Simulation summary

Q: What does r2SCAN+rVV10 give for the W(110)/wz-Al0.67Sc0.33N(0001)/W(110) heterostructure under short-circuit conditions (8 cation planes thick, ordered alloy with zigzag chains of the rarer cation, bcc W strained to fit the film, abrupt single-domain model, polarized from bottom to top, with one N moved from the film's outermost layer into the electrode at the top interface, one per 83 Å², neutral cell, planes counted from the interface that the polarization points away from) (remark: not checked against measurements)?
A: The Fermi-level-referenced band shift from the defect at cation plane 1 is -0.01 eV, the Fermi-level-referenced band shift from the defect at cation plane 2 is -0.05 eV, the Fermi-level-referenced band shift from the defect at cation plane 3 is -0.10 eV, the Fermi-level-referenced band shift from the defect at cation plane 4 is -0.15 eV, the Fermi-level-referenced band shift from the defect at cation plane 5 is -0.21 eV and the Fermi-level-referenced band shift from the defect at cation plane 6 is -0.24 eV.

Q: What does r2SCAN+rVV10 give for a shorted metal-ferroelectric-metal structure of Pca2_1 HfO2(111) with Ru(0001) as top and bottom electrodes (6 cation planes thick, hcp Ru strained to fit the film, abrupt single-domain model, polarization counted from cubic fluorite, polarized from bottom to top, with one O vacancy just above cation plane 4 from the bottom (by its place in the cubic fluorite), on a site that is threefold in the bulk, one per 45 Å², neutral cell, planes counted from the interface that the polarization points away from) (remark: not checked against measurements; the defect may be spread over several sites)?
A: The Fermi-level-referenced band shift from the defect at cation plane 1 is -0.34 eV, the Fermi-level-referenced band shift from the defect at cation plane 2 is -0.80 eV, the Fermi-level-referenced band shift from the defect at cation plane 3 is -1.23 eV, the Fermi-level-referenced band shift from the defect at cation plane 4 is -0.98 eV, the Fermi-level-referenced band shift from the defect at cation plane 5 is -0.60 eV and the Fermi-level-referenced band shift from the defect at cation plane 6 is -0.12 eV.

Task: estimate the r2SCAN+rVV10 result for the W(110)/wz-AlN(0001)/W(110) heterostructure under short-circuit conditions (8 cation planes thick, bcc W strained to fit the film, abrupt single-domain model, polarized from bottom to top, with one N vacancy in the layer of cation plane 6 from the bottom, one per 42 Å², neutral cell, planes counted from the interface that the polarization points away from) (remark: not checked against measurements).
Answer: Fermi-level-referenced band shift from the defect at cation plane 1 -0.10 eV, Fermi-level-referenced band shift from the defect at cation plane 2 -0.46 eV, Fermi-level-referenced band shift from the defect at cation plane 3 -0.82 eV, Fermi-level-referenced band shift from the defect at cation plane 4 -1.20 eV, Fermi-level-referenced band shift from the defect at cation plane 5 -1.56 eV and Fermi-level-referenced band shift from the defect at cation plane 6 -1.80 eV